DFT (r2SCAN) predicts that a nanosheet of tin platinum sulfide (SnPt3S8) (P2/m, no. 10) (1 layer) has a conduction band minimum below the vacuum level of 4.7 eV. DFT (PBEsol) gives a neutral oxygen vacancy defect (site 4 of 7) in H2Ti6O13 (C2/m, no. 12) (42-atom cell) a total spin magnetic moment of the cell of 2 μ_B and a maximum atom-resolved spin moment of 0.315 μ_B. DFT-LDA predicts that the (001) surface plane of copper zirconium telluride (Cu2ZrTe3) (C2/m, no. 12) (21.4 Å film) (remark: doubtful: it includes the strain energy of another functional's geometry) has a γ_surf of 0.4 J m⁻². DFT (PBEsol) predicts that intermetallic RuIrCo3 (Imm2, no. 44) has a softest optical mode frequency at q = 0 (negative if unstable) of 115.3 cm⁻¹. r2SCAN+D4 gives a sulfur atom occupying an oxygen lattice site (4-fold site) in Mg2BiAsO6 (Cmcm, no. 63) (1 in 24) a theoretical maximum gap around the Fermi energy of 3.308 eV and a theoretical energy of the lowest unoccupied state relative to the highest occupied state of 3.308 eV. hybrid DFT (HSE06) gives a nanosheet of WOF3 (Cmcm, no. 63) (1 layer) a density of states within about 0.2 eV of the Fermi energy of 0.458 states/eV per atom. vdW-DF3-opt2 gives a neutral Sb vacancy (site 2 of 3) in In2PSb (P3m1) (36-atom cell, from the pure elements) (remark: doubtful: it includes the strain energy of another functional's geometry) an energy of formation of 1.1 eV. r2SCAN+rVV10 gives the (010) surface plane of lead cadmium tin telluride (PbCdSn2Te4) (C2/m, no. 12) (11.1 Å film) a VBM depth below vacuum of 4.5 eV. DFT (PBEsol) predicts that LaPbO2Cl (P2_1/m, no. 11) has a ΔEf of -2.4 eV/atom. rev-vdW-DF2 gives a bismuth atom occupying a silicon lattice site (site 2 of 2) in calcium zirconium iridium silicide (CaZrIr4Si4) (P4/mmm, no. 123) (1 in 16) a density of states within about 0.4 eV of the Fermi energy of 0.318 states/eV per atom. DFT (r2SCAN) gives Si substituting for O (next to 1 Al and 2 W) in WAlO4 (Cmmm) (12.5% Si) (remark: doubtful: the average over energy may be far from the value at the Fermi level itself, and can even change the other way) a density of states within about 0.4 eV of the Fermi energy of 0.226 states/eV per atom. hybrid DFT (HSE06) predicts that SrLa5In6 (Immm) has a density of states within about 0.4 eV of the Fermi energy of 0.514 states/eV per atom. DFT (r2SCAN) predicts that an osmium atom occupying an iron lattice site in intermetallic Ru3FeGa2 (P4/mmm, no. 123) (1 in 4) has a density of states within about 0.4 eV of the Fermi energy of 0.744 states/eV per atom, a spin polarisation of the electronic states near the Fermi level of 2.59 %, a total spin magnetic moment of the cell of 1.727 μ_B and a maximum atom-resolved spin moment of 3.208 μ_B. HSEsol gives IrPdCuGa (F-43m) a density of states within about 0.4 eV of the Fermi energy of 0.250 states/eV per atom. hybrid DFT (HSE06) gives a (010)-oriented ordered Ga0.6Al0.4As0.6Sb0.4 surface (Cm, no. 8) (4.1 Å film) a theoretical band gap Eg of 2.1 eV. DFT (r2SCAN) predicts that Mo substituting for Ti in Ti2InAl (P4/mmm) (1 in 16) has a lattice constant a of 2.895 Å, a lattice parameter c of 8.310 Å, a mean dopant–neighbour distance over the 12 closest atoms of 2.891 Å and a volume change per atom of -0.545 %.